Relaxed structures from a DFT study of these cases, among others:
- the reaction O(surface) + 2 HF(g) → 2 F(surface) + H2O(g) on fluorinated monoclinic HfO2(001), with 7.6 bridging F per nm², after replacing 0.9 O per nm² by 2 F each
- the reaction O(surface) + F2(g) → 2 F(surface) + 1/2 O2(g) on fluorinated monoclinic HfO2(001), with 7.6 bridging F per nm², after replacing 0.9 O per nm² by 2 F each
- the removal of one surface atom as HfF4(g) on fluorinated monoclinic HfO2(001), with 7.6 bridging F per nm², after replacing 0.9 O per nm² by 2 F each
- the reaction O(surface) + 2 HF(g) → 2 F(surface) + H2O(g) on fluorinated monoclinic HfO2(001), with 7.6 bridging F per nm², after replacing 1.9 O per nm² by 2 F each
- the reaction O(surface) + F2(g) → 2 F(surface) + 1/2 O2(g) on fluorinated monoclinic HfO2(001), with 7.6 bridging F per nm², after replacing 1.9 O per nm² by 2 F each
- the removal of one surface atom as HfF4(g) on fluorinated monoclinic HfO2(001), with 7.6 bridging F per nm², after replacing 1.9 O per nm² by 2 F each
- the reaction O(surface) + 2 HF(g) → 2 F(surface) + H2O(g) on fluorinated monoclinic HfO2(001), with 7.6 bridging F per nm², after replacing 2.8 O per nm² by 2 F each
- the reaction O(surface) + F2(g) → 2 F(surface) + 1/2 O2(g) on fluorinated monoclinic HfO2(001), with 7.6 bridging F per nm², after replacing 2.8 O per nm² by 2 F each

They can include metastable forms and reference structures, such as a clean host or a free molecule. Learned potentials proposed many of the starting structures, and made any amorphous part.

The surface at one coverage (F18Hf32O55), relaxed in r2SCAN+rVV10 with the first 28 atoms held:
105
Lattice="10.179 0 0 0 10.3684 0 0 0 30" pbc="T T F"
F 4.031 1.17 2
F 9.121 1.17 2
F 4.032 6.354 2
F 9.121 6.354 2
O 4.256 3.743 2.235
O 9.346 3.743 2.235
O 4.256 8.927 2.235
O 9.346 8.927 2.235
F 1.398 0.967 2.609
F 6.487 0.967 2.609
F 1.398 6.151 2.609
F 6.488 6.151 2.609
Hf 3.034 4.912 3.149
Hf 8.123 4.912 3.149
Hf 3.034 10.096 3.149
Hf 8.123 10.096 3.149
Hf 0.001 2.387 3.374
Hf 5.09 2.387 3.374
Hf 0 7.572 3.374
Hf 5.09 7.572 3.374
O 1.676 3.53 3.748
O 6.765 3.53 3.748
O 1.676 8.714 3.748
O 6.765 8.714 3.748
O 3.606 1.24 4.465
O 8.695 1.24 4.466
O 3.606 6.424 4.466
O 8.695 6.424 4.465
O 4.035 3.89 4.766
O 9.128 3.887 4.764
O 4.042 9.068 4.763
O 9.121 9.074 4.774
O 0.848 1.599 5.268
O 5.947 1.597 5.263
O 0.854 6.781 5.263
O 5.936 6.787 5.269
Hf 2.458 2.774 5.659
Hf 7.554 2.776 5.666
Hf 2.464 7.955 5.663
Hf 7.541 7.965 5.668
Hf 4.735 0.209 6.111
Hf 9.788 0.228 6.116
Hf 4.699 5.409 6.113
Hf 9.799 5.408 6.111
O 1.269 4.222 6.446
O 6.361 4.229 6.429
O 1.268 9.406 6.435
O 6.38 9.404 6.467
O 3.146 1.313 7.049
O 8.222 1.325 7.078
O 3.134 6.507 7.064
O 8.223 6.516 7.059
O 3.6 3.841 7.332
O 8.707 3.841 7.328
O 3.622 9.022 7.325
O 8.713 9.037 7.365
O 0.39 0.942 7.953
O 5.49 0.93 7.952
O 0.38 6.13 7.955
O 5.479 6.127 7.959
Hf 2.037 4.95 8.292
Hf 7.156 4.956 8.258
Hf 2.056 10.135 8.252
Hf 7.176 10.149 8.354
Hf 4.267 2.365 8.694
Hf 4.308 7.586 8.739
Hf 9.347 7.589 8.737
Hf 9.363 2.379 8.759
O 5.901 3.543 9.052
O 0.823 3.562 9.129
O 0.856 8.692 9.089
O 5.934 8.744 9.131
O 2.678 1.278 9.626
O 7.795 6.473 9.644
O 7.818 1.28 9.717
O 2.713 6.46 9.672
O 3.189 3.91 9.916
O 8.213 3.966 9.879
O 3.162 9.132 9.874
O 8.294 9.1 9.979
O 5.04 1.636 10.588
O 10.148 1.675 10.637
O 0.02 6.781 10.66
O 5.031 6.893 10.67
Hf 6.619 2.915 10.941
Hf 1.667 7.948 10.877
Hf 1.648 2.772 11.024
Hf 6.768 7.971 11.026
Hf 3.708 0.268 11.237
Hf 3.884 5.299 11.249
Hf 8.796 5.426 11.26
Hf 8.878 0.308 11.478
F 0.293 9.323 11.598
F 0.297 4.236 11.749
O 5.441 4.268 11.71
F 5.335 9.413 11.756
F 7.219 1.376 12.184
O 2.527 1.452 12.178
F 2.563 6.603 12.229
O 7.596 6.604 12.184
F 7.972 3.823 12.331
F 2.694 9.093 12.304
F 2.672 4.081 12.39
F 7.722 9.212 12.424
F 9.565 0.83 13.171

The surface at one coverage (F20Hf32O54), relaxed in r2SCAN+rVV10 with the first 28 atoms held:
106
Lattice="10.179 0 0 0 10.3684 0 0 0 30" pbc="T T F"
F 4.031 1.17 2
F 9.121 1.17 2
F 4.032 6.354 2
F 9.121 6.354 2
O 4.256 3.743 2.235
O 9.346 3.743 2.235
O 4.256 8.927 2.235
O 9.346 8.927 2.235
F 1.398 0.967 2.609
F 6.487 0.967 2.609
F 1.398 6.151 2.609
F 6.488 6.151 2.609
Hf 3.034 4.912 3.149
Hf 8.123 4.912 3.149
Hf 3.034 10.096 3.149
Hf 8.123 10.096 3.149
Hf 0.001 2.387 3.374
Hf 5.09 2.387 3.374
Hf 0 7.572 3.374
Hf 5.09 7.572 3.374
O 1.676 3.53 3.748
O 6.765 3.53 3.748
O 1.676 8.714 3.748
O 6.765 8.714 3.748
O 3.606 1.24 4.465
O 8.695 1.24 4.466
O 3.606 6.424 4.466
O 8.695 6.424 4.465
O 4.037 3.888 4.774
O 9.127 3.888 4.774
O 4.037 9.07 4.758
O 9.127 9.07 4.758
O 0.853 1.599 5.258
O 5.943 1.599 5.258
O 0.853 6.778 5.268
O 5.942 6.778 5.268
Hf 2.454 2.781 5.669
Hf 7.544 2.781 5.669
Hf 2.463 7.953 5.657
Hf 7.553 7.953 5.657
Hf 4.701 0.226 6.1
Hf 9.791 0.226 6.1
Hf 4.723 5.399 6.126
Hf 9.812 5.399 6.126
O 1.26 9.396 6.434
O 6.35 9.396 6.434
O 1.285 4.225 6.465
O 6.374 4.226 6.465
O 3.13 1.322 7.048
O 8.219 1.322 7.048
O 3.137 6.501 7.08
O 8.227 6.501 7.079
O 3.603 9.021 7.312
O 8.692 9.021 7.312
O 3.626 3.848 7.355
O 8.715 3.848 7.355
O 0.388 0.95 7.928
O 5.477 0.95 7.928
O 0.395 6.12 7.972
O 5.484 6.12 7.972
Hf 2.05 10.15 8.243
Hf 7.139 10.15 8.243
Hf 2.077 4.941 8.339
Hf 7.166 4.941 8.339
Hf 4.308 2.415 8.742
Hf 9.397 2.415 8.742
Hf 4.237 7.546 8.717
Hf 9.326 7.546 8.717
O 0.884 3.507 9.098
O 5.974 3.507 9.098
O 0.769 8.768 9.111
O 5.858 8.768 9.111
O 2.732 1.277 9.624
O 7.822 1.277 9.624
O 2.654 6.494 9.711
O 7.744 6.494 9.711
O 3.118 9.129 9.855
O 8.207 9.129 9.855
O 3.219 3.932 9.962
O 8.308 3.932 9.962
O 0.009 1.595 10.63
O 5.098 1.595 10.63
O 4.996 6.861 10.606
O 10.085 6.861 10.606
Hf 1.583 7.994 10.877
Hf 6.672 7.994 10.876
Hf 1.719 2.723 10.986
Hf 6.808 2.723 10.986
Hf 3.733 0.229 11.226
Hf 8.823 0.229 11.226
Hf 3.81 5.444 11.502
Hf 8.9 5.444 11.503
F 0.282 4.099 11.633
F 5.372 4.099 11.633
F 0.301 9.403 11.756
F 5.391 9.403 11.756
O 2.517 1.354 12.172
O 7.606 1.354 12.172
F 2.142 6.502 12.172
F 7.231 6.502 12.172
F 2.78 8.986 12.279
F 7.869 8.986 12.279
F 2.651 3.966 12.406
F 7.74 3.966 12.406
F 4.489 5.985 13.184
F 9.579 5.985 13.184

The surface at one coverage (F20Hf32O54), relaxed in r2SCAN+rVV10 with the first 28 atoms held:
106
Lattice="10.179 0 0 0 10.3684 0 0 0 30" pbc="T T F"
F 4.031 1.17 2
F 9.121 1.17 2
F 4.032 6.354 2
F 9.121 6.354 2
O 4.256 3.743 2.235
O 9.346 3.743 2.235
O 4.256 8.927 2.235
O 9.346 8.927 2.235
F 1.398 0.967 2.609
F 6.487 0.967 2.609
F 1.398 6.151 2.609
F 6.488 6.151 2.609
Hf 3.034 4.912 3.149
Hf 8.123 4.912 3.149
Hf 3.034 10.096 3.149
Hf 8.123 10.096 3.149
Hf 0.001 2.387 3.374
Hf 5.09 2.387 3.374
Hf 0 7.572 3.374
Hf 5.09 7.572 3.374
O 1.676 3.53 3.748
O 6.765 3.53 3.748
O 1.676 8.714 3.748
O 6.765 8.714 3.748
O 3.606 1.24 4.465
O 8.695 1.24 4.466
O 3.606 6.424 4.466
O 8.695 6.424 4.465
O 4.035 3.886 4.768
O 9.131 3.89 4.765
O 4.033 9.071 4.767
O 9.132 9.068 4.758
O 0.855 1.602 5.263
O 5.94 1.6 5.265
O 0.85 6.787 5.274
O 5.94 6.782 5.264
Hf 2.456 2.785 5.672
Hf 7.551 2.773 5.655
Hf 2.457 7.965 5.671
Hf 7.552 7.952 5.654
Hf 4.7 0.227 6.109
Hf 9.817 0.21 6.105
Hf 4.706 5.406 6.113
Hf 9.807 5.402 6.12
O 6.362 4.229 6.428
O 6.356 9.406 6.423
O 1.287 4.238 6.453
O 1.287 9.404 6.458
O 8.234 1.312 7.046
O 3.127 1.328 7.075
O 3.127 6.513 7.091
O 8.23 6.506 7.063
O 3.62 3.847 7.346
O 8.697 3.838 7.323
O 3.622 9.029 7.345
O 8.701 9.022 7.313
O 0.405 0.933 7.937
O 5.464 0.931 7.947
O 5.468 6.116 7.949
O 0.392 6.124 7.98
Hf 7.126 10.129 8.245
Hf 7.121 4.93 8.28
Hf 2.093 4.968 8.318
Hf 2.102 10.172 8.317
Hf 9.373 2.366 8.688
Hf 4.249 7.562 8.748
Hf 9.347 7.567 8.709
Hf 4.264 2.39 8.768
O 0.84 3.533 9.05
O 5.947 3.505 9.085
O 5.931 8.685 9.083
O 0.805 8.771 9.114
O 7.783 1.262 9.613
O 2.72 1.29 9.712
O 7.778 6.442 9.658
O 2.674 6.512 9.74
O 8.291 3.899 9.896
O 3.166 3.978 9.931
O 3.176 9.129 9.924
O 8.234 9.113 9.864
O 5.076 1.61 10.62
O 10.132 1.639 10.58
O 5.087 6.772 10.607
O 10.078 6.912 10.641
Hf 1.553 2.918 10.94
Hf 6.745 7.932 10.88
Hf 1.604 8.023 10.883
Hf 6.765 2.715 10.984
Hf 8.804 0.255 11.218
Hf 8.96 5.286 11.236
Hf 3.787 0.286 11.463
Hf 3.807 5.444 11.503
F 5.378 4.108 11.623
F 5.368 9.289 11.596
O 0.349 4.277 11.682
F 0.272 9.438 11.742
F 2.123 1.33 12.165
O 7.628 1.42 12.174
F 2.159 6.517 12.198
F 7.646 6.588 12.215
F 2.678 9.048 12.344
F 7.798 9.079 12.29
F 2.83 3.812 12.385
F 7.742 4.057 12.352
F 4.434 0.774 13.175
F 4.507 6.004 13.177

The surface at one coverage (F20Hf32O54), relaxed in r2SCAN+rVV10 with the first 28 atoms held:
106
Lattice="10.179 0 0 0 10.3684 0 0 0 30" pbc="T T F"
F 4.031 1.17 2
F 9.121 1.17 2
F 4.032 6.354 2
F 9.121 6.354 2
O 4.256 3.743 2.235
O 9.346 3.743 2.235
O 4.256 8.927 2.235
O 9.346 8.927 2.235
F 1.398 0.967 2.609
F 6.487 0.967 2.609
F 1.398 6.151 2.609
F 6.488 6.151 2.609
Hf 3.034 4.912 3.149
Hf 8.123 4.912 3.149
Hf 3.034 10.096 3.149
Hf 8.123 10.096 3.149
Hf 0.001 2.387 3.374
Hf 5.09 2.387 3.374
Hf 0 7.572 3.374
Hf 5.09 7.572 3.374
O 1.676 3.53 3.748
O 6.765 3.53 3.748
O 1.676 8.714 3.748
O 6.765 8.714 3.748
O 3.606 1.24 4.465
O 8.695 1.24 4.466
O 3.606 6.424 4.466
O 8.695 6.424 4.465
O 4.04 3.889 4.76
O 9.13 3.889 4.76
O 4.04 9.071 4.765
O 9.13 9.071 4.765
O 0.847 1.61 5.277
O 5.936 1.611 5.277
O 0.842 6.797 5.279
O 5.932 6.797 5.279
Hf 2.464 2.776 5.659
Hf 7.553 2.776 5.658
Hf 2.458 7.965 5.666
Hf 7.548 7.965 5.666
Hf 4.725 0.21 6.114
Hf 9.815 0.21 6.114
Hf 4.702 5.405 6.11
Hf 9.792 5.405 6.11
O 1.282 4.245 6.417
O 6.371 4.245 6.417
O 1.299 9.425 6.437
O 6.389 9.425 6.437
O 3.135 1.314 7.067
O 8.224 1.314 7.067
O 3.127 6.512 7.07
O 8.217 6.512 7.07
O 3.607 3.831 7.316
O 8.696 3.831 7.316
O 3.634 9.025 7.338
O 8.723 9.025 7.338
O 0.377 0.898 7.973
O 5.467 0.898 7.973
O 0.364 6.098 7.974
O 5.453 6.097 7.975
Hf 2.055 4.957 8.26
Hf 7.144 4.957 8.26
Hf 2.091 10.153 8.312
Hf 7.181 10.153 8.312
Hf 4.244 2.345 8.718
Hf 9.333 2.345 8.718
Hf 4.275 7.588 8.736
Hf 9.364 7.588 8.736
O 0.837 3.507 9.035
O 5.926 3.507 9.035
O 0.9 8.66 9.059
O 5.989 8.66 9.059
O 2.685 1.275 9.69
O 7.775 1.275 9.69
O 2.706 6.461 9.677
O 7.796 6.461 9.677
O 3.167 3.948 9.868
O 8.257 3.948 9.868
O 3.209 9.121 9.922
O 8.299 9.121 9.922
O 4.994 1.694 10.612
O 10.083 1.694 10.611
O 5.053 6.875 10.667
O 10.142 6.874 10.667
Hf 1.523 2.905 10.938
Hf 6.612 2.905 10.938
Hf 1.689 7.953 10.876
Hf 6.779 7.953 10.876
Hf 3.876 5.279 11.24
Hf 8.966 5.279 11.24
Hf 3.78 0.297 11.453
Hf 8.87 0.297 11.453
F 0.336 9.388 11.523
F 5.425 9.388 11.523
O 0.413 4.337 11.651
O 5.503 4.337 11.651
F 2.142 1.36 12.165
F 7.232 1.36 12.165
F 2.55 6.545 12.229
F 7.639 6.545 12.229
F 2.673 9.07 12.341
F 7.762 9.07 12.341
F 2.869 3.856 12.353
F 7.958 3.855 12.352
F 4.439 0.752 13.171
F 9.529 0.752 13.171

The surface at one coverage (F22Hf32O53), relaxed in r2SCAN+rVV10 with the first 28 atoms held:
107
Lattice="10.179 0 0 0 10.3684 0 0 0 30" pbc="T T F"
F 4.031 1.17 2
F 9.121 1.17 2
F 4.032 6.354 2
F 9.121 6.354 2
O 4.256 3.743 2.235
O 9.346 3.743 2.235
O 4.256 8.927 2.235
O 9.346 8.927 2.235
F 1.398 0.967 2.609
F 6.487 0.967 2.609
F 1.398 6.151 2.609
F 6.488 6.151 2.609
Hf 3.034 4.912 3.149
Hf 8.123 4.912 3.149
Hf 3.034 10.096 3.149
Hf 8.123 10.096 3.149
Hf 0.001 2.387 3.374
Hf 5.09 2.387 3.374
Hf 0 7.572 3.374
Hf 5.09 7.572 3.374
O 1.676 3.53 3.748
O 6.765 3.53 3.748
O 1.676 8.714 3.748
O 6.765 8.714 3.748
O 3.606 1.24 4.465
O 8.695 1.24 4.466
O 3.606 6.424 4.466
O 8.695 6.424 4.465
O 4.04 3.888 4.765
O 9.129 3.885 4.763
O 4.036 9.071 4.763
O 9.134 9.073 4.757
O 0.85 1.606 5.274
O 5.934 1.607 5.268
O 0.847 6.79 5.27
O 5.94 6.788 5.272
Hf 2.462 2.782 5.667
Hf 7.545 2.778 5.659
Hf 2.457 7.965 5.662
Hf 7.556 7.958 5.655
Hf 4.699 0.222 6.107
Hf 9.809 0.215 6.113
Hf 4.718 5.404 6.118
Hf 9.812 5.392 6.109
O 1.293 4.232 6.435
O 6.373 4.233 6.441
O 1.286 9.421 6.441
O 6.363 9.42 6.411
O 3.123 1.325 7.087
O 8.222 1.321 7.061
O 3.127 6.508 7.072
O 8.224 6.493 7.07
O 3.629 3.838 7.333
O 8.704 3.841 7.327
O 3.61 9.028 7.33
O 8.697 9.011 7.303
O 5.468 0.926 7.943
O 0.373 0.919 7.977
O 0.392 6.093 7.951
O 5.458 6.101 7.973
Hf 7.14 10.139 8.242
Hf 2.096 4.965 8.304
Hf 7.154 4.957 8.299
Hf 2.076 10.142 8.308
Hf 4.268 2.379 8.74
Hf 9.341 2.391 8.717
Hf 9.362 7.528 8.7
Hf 4.211 7.558 8.738
O 0.831 8.697 9.045
O 5.924 8.693 9.045
O 0.849 3.516 9.057
O 5.965 3.482 9.069
O 2.695 1.301 9.723
O 7.768 1.267 9.656
O 2.681 6.457 9.696
O 7.752 6.478 9.689
O 8.271 9.12 9.839
O 3.191 3.936 9.903
O 8.277 3.942 9.917
O 3.154 9.147 9.916
O 5.075 1.619 10.613
O 10.09 1.681 10.623
O 5.008 6.848 10.606
O 10.078 6.845 10.592
Hf 1.635 2.787 10.845
Hf 6.693 7.948 10.831
Hf 6.767 2.751 10.878
Hf 1.543 8.086 10.946
Hf 8.96 0.085 11.224
Hf 3.8 0.261 11.484
F 5.398 4.155 11.536
Hf 3.769 5.458 11.453
Hf 8.891 5.454 11.47
F 0.309 4.168 11.596
F 5.436 9.381 11.566
O 0.354 9.459 11.677
F 2.112 6.489 12.15
F 2.145 1.3 12.188
F 7.621 1.323 12.212
F 7.223 6.477 12.161
F 2.699 3.825 12.313
F 7.767 3.854 12.339
F 7.801 9.028 12.272
F 2.863 8.97 12.361
F 4.486 0.804 13.167
F 4.433 5.938 13.157
F 9.525 5.948 13.182

The surface at one coverage (F24Hf32O52), relaxed in r2SCAN+rVV10 with the first 28 atoms held:
108
Lattice="10.179 0 0 0 10.3684 0 0 0 30" pbc="T T F"
F 4.031 1.17 2
F 9.121 1.17 2
F 4.032 6.354 2
F 9.121 6.354 2
O 4.256 3.743 2.235
O 9.346 3.743 2.235
O 4.256 8.927 2.235
O 9.346 8.927 2.235
F 1.398 0.967 2.609
F 6.487 0.967 2.609
F 1.398 6.151 2.609
F 6.488 6.151 2.609
Hf 3.034 4.912 3.149
Hf 8.123 4.912 3.149
Hf 3.034 10.096 3.149
Hf 8.123 10.096 3.149
Hf 0.001 2.387 3.374
Hf 5.09 2.387 3.374
Hf 0 7.572 3.374
Hf 5.09 7.572 3.374
O 1.676 3.53 3.748
O 6.765 3.53 3.748
O 1.676 8.714 3.748
O 6.765 8.714 3.748
O 3.606 1.24 4.465
O 8.695 1.24 4.466
O 3.606 6.424 4.466
O 8.695 6.424 4.465
O 4.039 3.886 4.762
O 9.129 3.887 4.762
O 4.039 9.071 4.762
O 9.129 9.071 4.762
O 0.851 1.601 5.266
O 5.941 1.601 5.266
O 0.851 6.785 5.266
O 5.941 6.785 5.266
Hf 2.459 2.778 5.659
Hf 7.549 2.778 5.659
Hf 2.459 7.962 5.659
Hf 7.549 7.962 5.659
Hf 4.716 0.217 6.112
Hf 9.805 0.217 6.112
Hf 4.716 5.401 6.112
Hf 9.805 5.401 6.112
O 1.279 4.228 6.437
O 6.369 4.227 6.437
O 1.279 9.412 6.437
O 6.369 9.412 6.437
O 3.128 1.318 7.075
O 8.217 1.318 7.075
O 3.128 6.502 7.075
O 8.217 6.502 7.075
O 3.611 3.837 7.319
O 8.7 3.837 7.32
O 3.611 9.021 7.319
O 8.7 9.021 7.32
O 0.383 0.926 7.953
O 5.472 0.926 7.953
O 0.383 6.11 7.953
O 5.472 6.111 7.953
Hf 2.071 4.955 8.289
Hf 7.16 4.955 8.289
Hf 2.071 10.139 8.289
Hf 7.16 10.139 8.289
Hf 4.242 2.37 8.72
Hf 9.332 2.37 8.72
Hf 4.242 7.555 8.72
Hf 9.332 7.555 8.72
O 0.83 3.515 9.06
O 5.919 3.515 9.059
O 0.83 8.699 9.06
O 5.919 8.699 9.059
O 2.665 1.291 9.693
O 7.755 1.291 9.693
O 2.665 6.475 9.693
O 7.755 6.475 9.693
O 3.17 3.945 9.893
O 8.26 3.945 9.893
O 3.17 9.129 9.893
O 8.26 9.129 9.893
O 5.004 1.636 10.589
O 10.094 1.637 10.59
O 5.004 6.821 10.589
O 10.094 6.821 10.59
Hf 1.627 2.771 10.842
Hf 6.716 2.771 10.842
Hf 1.627 7.955 10.842
Hf 6.716 7.955 10.842
Hf 3.794 0.248 11.467
Hf 8.883 0.247 11.467
Hf 3.795 5.432 11.467
Hf 8.883 5.432 11.467
F 0.298 4.14 11.593
F 5.387 4.139 11.593
F 0.298 9.324 11.593
F 5.387 9.323 11.594
F 2.114 1.246 12.145
F 7.202 1.245 12.145
F 2.114 6.43 12.145
F 7.202 6.43 12.145
F 2.711 3.784 12.305
F 7.8 3.784 12.305
F 2.711 8.968 12.305
F 7.8 8.968 12.305
F 4.431 0.759 13.168
F 9.516 0.757 13.17
F 4.431 5.944 13.168
F 9.516 5.941 13.17

The surface at one coverage (F28Hf32O50), relaxed in r2SCAN+rVV10 with the first 28 atoms held:
110
Lattice="10.179 0 0 0 10.3684 0 0 0 30" pbc="T T F"
F 4.031 1.17 2
F 9.121 1.17 2
F 4.032 6.354 2
F 9.121 6.354 2
O 4.256 3.743 2.235
O 9.346 3.743 2.235
O 4.256 8.927 2.235
O 9.346 8.927 2.235
F 1.398 0.967 2.609
F 6.487 0.967 2.609
F 1.398 6.151 2.609
F 6.488 6.151 2.609
Hf 3.034 4.912 3.149
Hf 8.123 4.912 3.149
Hf 3.034 10.096 3.149
Hf 8.123 10.096 3.149
Hf 0.001 2.387 3.374
Hf 5.09 2.387 3.374
Hf 0 7.572 3.374
Hf 5.09 7.572 3.374
O 1.676 3.53 3.748
O 6.765 3.53 3.748
O 1.676 8.714 3.748
O 6.765 8.714 3.748
O 3.606 1.24 4.465
O 8.695 1.24 4.466
O 3.606 6.424 4.466
O 8.695 6.424 4.465
O 4.042 3.881 4.755
O 9.132 3.88 4.755
O 4.046 9.077 4.767
O 9.136 9.077 4.767
O 0.83 1.626 5.291
O 5.919 1.626 5.291
O 0.842 6.818 5.29
O 5.931 6.819 5.29
Hf 2.461 2.767 5.652
Hf 7.55 2.767 5.652
Hf 2.457 7.99 5.674
Hf 7.546 7.99 5.674
Hf 4.719 0.206 6.13
Hf 9.809 0.206 6.13
Hf 4.728 5.392 6.087
Hf 9.817 5.392 6.087
O 1.305 4.237 6.415
O 6.395 4.237 6.415
O 1.331 9.491 6.42
O 6.42 9.491 6.42
O 3.15 1.332 7.078
O 8.239 1.332 7.078
O 3.128 6.503 7.063
O 8.218 6.503 7.063
O 3.624 3.841 7.312
O 8.714 3.841 7.312
O 3.628 9.036 7.332
O 8.718 9.036 7.332
O 0.342 5.993 7.948
O 5.432 5.993 7.948
O 0.387 0.903 8.028
O 5.476 0.903 8.028
Hf 2.071 4.978 8.296
Hf 7.161 4.978 8.296
Hf 2.078 10.136 8.363
Hf 7.167 10.136 8.363
Hf 4.283 2.432 8.646
Hf 9.372 2.432 8.646
Hf 4.247 7.519 8.682
Hf 9.336 7.519 8.682
O 0.975 8.471 8.851
O 6.065 8.471 8.851
O 0.968 3.41 9.057
O 6.057 3.41 9.058
O 2.868 1.303 9.695
O 7.957 1.303 9.695
O 2.697 6.443 9.704
O 7.786 6.443 9.704
O 3.284 3.952 9.911
O 8.374 3.953 9.911
O 3.272 9.058 9.92
O 8.361 9.058 9.92
O 0.021 6.749 10.475
O 5.11 6.749 10.475
F 0.861 10.161 10.532
F 5.95 10.16 10.532
F 4.994 1.916 10.778
F 10.083 1.916 10.778
Hf 1.556 8.053 10.832
Hf 6.646 8.052 10.832
Hf 1.861 2.819 10.878
Hf 6.951 2.819 10.878
Hf 4.023 0.023 11.523
Hf 9.113 0.023 11.522
F 0.477 4.222 11.504
F 5.566 4.223 11.504
Hf 3.896 5.505 11.451
Hf 8.986 5.505 11.451
F 2.308 6.65 12.148
F 7.398 6.651 12.148
F 5.038 8.652 12.078
F 10.127 8.653 12.078
F 2.516 1.375 12.159
F 7.606 1.375 12.159
F 2.818 3.896 12.339
F 7.907 3.896 12.339
F 2.544 9.228 12.32
F 7.634 9.229 12.32
F 4.894 0.669 13.068
F 9.983 0.669 13.068
F 4.59 5.954 13.144
F 9.682 5.954 13.144
